Formula & Case & Method & Remark & 298 K reaction enthalpy [eV] \\
\hline
reaction 5 MoO2Br2(g) + 8 SiCl4(g) + 21 H2(g) → Mo5Si3(s) + 5 SiBr2Cl2(g) + 22 HCl(g) + 10 H2O(g) & - & ωB97M(2) with measured sublimation enthalpies and rev-vdW-DF2's formation energy of the solid & the same calculation in ωB97M-V missed its lab check & 6.15 \\
reaction 1/2 [RhCl(PF3)2]2(g) + 1/2 H2(g) → Rh(s) + 2 PF3(g) + HCl(g) & - & ωB97M(2) with measured sublimation enthalpies & the same calculation in ωB97M-V missed its lab check & 1.08 \\
reaction 14 Al(CH3)2Cl(g) + TiF4(g) → Al3Ti(s) + 7 Al(CH3)Cl2(g) + 4 AlF(g) + 21 CH3(g) & - & ωB97M(2) with measured sublimation enthalpies and rev-vdW-DF2's formation energy of the solid & the same calculation in ωB97M-V missed its lab check & 41.86 \\
iridium deposition via IrH(PF$_3$)$_4$(g) + 2 O$_2$(g) → Ir(s) + 4 POF$_3$(g) + 1/2 H$_2$(g) & - & CCSD(T) with measured sublimation enthalpies & - & -9.96 \\
reaction 1/2 [RhCl3]2(g) + Si2H6(g) → RhSi(s) + SiHCl3(g) + 5/2 H2(g) & - & CCSD(T) with measured sublimation enthalpies and rev-vdW-DF2's formation energy of the solid & - & -6.94 \\
net ALD reaction MoCl$_5$(g) + 13/12 Si$_3$H$_8$(g) → MoSi$_2$(s) + 13/3 H$_2$(g) + 5/4 SiCl$_4$(g) & - & ωB97M-V with measured sublimation enthalpies and rev-vdW-DF2's formation energy of the solid & this method missed its lab check & -7.20 \\
reaction Ta(N(CH3)2)5(g) + 4 SiH2I2(g) → TaSi2(s) + 2 SiI4(g) + 5 HCN(g) + 13/2 H2(g) + 5 CH4(g) & - & ωB97M-V with measured sublimation enthalpies and rev-vdW-DF2's formation energy of the solid & this method missed its lab check & 3.72 \\
reaction ScCp3(g) + 5/2 [AlCl3]2(g) + 8 H2(g) → Al3Sc(s) + 2 AlCp(g) + CpH(g) + 15 HCl(g) & - & ωB97M(2) with measured sublimation enthalpies and rev-vdW-DF2's formation energy of the solid & the same calculation in ωB97M-V missed its lab check & 21.63 \\
reaction Mo(N(CH3)2)4(g) + 4 CH3OH(g) → Mo(s) + 4 HCN(g) + 4 CO(g) + 12 H2(g) + 4 CH3(g) & - & ωB97M(2) with measured sublimation enthalpies & the same calculation in ωB97M-V missed its lab check & 14.62 \\
the reaction Co(iPr-dad)2(g) + SiHCl3(g) → CoSi(s) + 2 CH3CN(g) + C2H4(g) + 5 C2H2(g) + 2 H2(g) + 3 HCl(g) + 2 NH3(g) & iPr-dad: 1,4-diisopropyl-1,4-diazabutadiene & ωB97M-V with measured sublimation enthalpies and rev-vdW-DF2's formation energy of the solid & this method missed its lab check & 14.59 \\
net deposition reaction Nb(CH$_3$O)$_5$ (g) + 2⁄3 Si$_3$H$_8$ (g) -> NbSi$_2$ (s) + 5 CO (g) + 61⁄6 H$_2$ (g) & - & CCSD(T) with measured sublimation enthalpies and rev-vdW-DF2's formation energy of the solid & - & 5.19 \\
the reaction 2 Ru(chd)(CO)3(g) + 3 SiH3N(CH3)2(g) → Ru2Si3(s) + 2 C6H6(g) + 3 CH3NCH2(g) + 6 CO(g) + 8 H2(g) & chd: 1,3-cyclohexadiene & CCSD(T) with measured sublimation enthalpies and rev-vdW-DF2's formation energy of the solid & - & 3.39 \\
the reaction 3 Rh(CH2CHCH2)3(g) + 4/3 Si3H8(g) → Rh3Si4(s) + 9 CH3CHCH2(g) + 5/6 H2(g) & - & ωB97M-V with measured sublimation enthalpies and rev-vdW-DF2's formation energy of the solid & this method missed its lab check & -13.54 \\
reaction TiBr4(g) + SiCl4(g) + 4 H2(g) → TiSi(s) + 4 HBr(g) + 4 HCl(g) & - & ωB97M(2) with measured sublimation enthalpies and rev-vdW-DF2's formation energy of the solid & the same calculation in ωB97M-V missed its lab check & 5.78 \\
reaction Ru(CH2CHCH2)2(cod)(g) + 14 (CH3)2NNH2(g) → Ru(s) + 14 CH3NCH2(g) + 14 HCN(g) + 25 H2(g) & cod: 1,5-cyclooctadiene & ωB97M-V with measured sublimation enthalpies & this method missed its lab check & 19.01 \\
reaction Cu(acac)2(g) + 2 [AlCl3]2(g) + 4 H2(g) → CuAl2(s) + 2 Al(acac)Cl2(g) + 8 HCl(g) & acac: acetylacetonate & ωB97M(2) with measured sublimation enthalpies and rev-vdW-DF2's formation energy of the solid & the same calculation in ωB97M-V missed its lab check & 4.70 \\